Simulation summary

| Compound | Symmetry | Case | Method | Remark | Result |
|---|---|---|---|---|---|
| LiZnBO3 | P-1, No. 2 | Ge-on-B substitution (site 2 of 2), 1 out of 8 | HSE | - | theoretical energy gap between occupied and unoccupied states 2.122 eV; total magnetization of the cell 1 μ_B; largest atomic spin magnetic moment 0.127 μ_B |
| Co12Cu3Pd | P-6m2, No. 187 | - | r²SCAN | - | heat of formation 0.05 eV atom⁻¹ |
| Zr3RuO | Cmcm, No. 63 | (110)-oriented surface, 6.3 Å thick film | HSE | - | work function Φ 3.02 eV |
| BeZn3S4 | P-43m, No. 215 | - | GGA-PBEsol | - | volume per atom 17.9 A^3/atom |
| Ta4IrCo | P4/mcc, No. 124 | (101)-oriented surface, 5.9 Å thick film | LDA | - | density of electronic states g(E) within roughly 0.2 eV on either side of the Fermi level 1.074 states/eV per atom |
| scheelite-type lutetium orthovanadate | I4_1/a, No. 88 | Sr-on-Lu substitution, 1 out of 4 | r²SCAN | - | total magnetization of the cell 1 μ_B; largest atomic spin magnetic moment 0.163 μ_B |
| Ba2Ag4Sn3Bi | P-4m2, No. 115 | Sb-on-Sn substitution (4-fold site), 1 out of 12 | r²SCAN | - | density of electronic states g(E) within roughly 0.4 eV on either side of the Fermi level 0.440 states/eV per atom |
| ordered Hg0.4Zn0.6S0.8Se0.2 | Cm, No. 8 | - | Stillinger-Weber (force field) | - | volume per atom 22.5 A^3/atom |
| ordered Cd0.75Hg0.25Se | Pmc2_1, No. 26 | (010)-oriented surface, 14.9 Å thick film | PET-OMAD-S (machine-learned potential) | - | surface formation energy 0.24 J m-2 |
| SrCuBi | R3m, No. 160 | Ag-on-Cu substitution (7-fold site), 1 out of 8 | HSE | - | energy of substitution 0.01 eV |
| Mg6RhPt | C2/m, No. 12 | neutral vacant Rh site, relative to the pure elements, supercell of 32 atoms | PET-OMat-S (machine-learned potential) | - | formation energy E_f 1.15 eV |
| Co4PdNi | Amm2 | (010) surface, 5.1 Å film | r²SCAN | - | surface formation energy 2.13 J m-2 |
| HfPt3S8 | C2/m, No. 12 | - | r2SCAN+D3(BJ) | - | heat of formation -0.79 eV atom⁻¹ |
| Be12Fe | I4/mmm | neutral Fe vacancy, 52-atom cell, Be-rich | WC | doubtful: it includes the strain energy of another functional's geometry | formation energy E_f 2.44 eV |
| Cd4Zn3Te7 | R3m, No. 160 | Tl-on-Cd substitution (site 1 of 4), 1 out of 12 | HSE | - | energy of substitution 1.51 eV |
| Pt2CuGa | P4/mmm, No. 123 | - | r²SCAN | - | lattice constant a 3.966 Å; unit-cell parameter c 3.550 Å |